First-principles data

DFT (r2SCAN) run on ZnTeF₆ (112̄0) surface [R3̄], terminated by 2 F, with F beneath, from the bulk band edges finished: ionization energy = 7.39 eV